At the HSE06+SOC level, Si0.25Ge0.65625Sn0.09375/Ge on a (001) Ge substrate shows an Ec(Ge) - Ec(Si0.25Ge0.65625Sn0.09375) of -0.047 eV, an Ev(Si0.25Ge0.65625Sn0.09375) - Ev(Ge) of -0.028 eV, a theoretical energy gap of Si0.25Ge0.65625Sn0.09375 of 0.791 eV and a theoretical energy gap of Ge of 0.716 eV. According to r2SCAN, an Al3Ru/a-Al2O3 stack (remark: a learned potential made the glass; this method failed a lab check: effective work function on HfO₂) has an EWF of 3.618 eV. According to r²SCAN+rVV10, P4/nmm LaSF(001) on Pm-3m KZnF3(100) has an ideal work of separation of 0.90 J m⁻², a minimum atom–atom distance between film and substrate of 2.39 angstrom and an interface dipole barrier of 0.47 eV. According to r²SCAN+rVV10, P63/mmc AgAlO2(10-10) on P63/mmc AgCoO2(10-10) has an ideal work of separation of 2.84 J m⁻², a minimum atom–atom distance between film and substrate of 1.90 angstrom and an interface dipole barrier of -0.05 eV.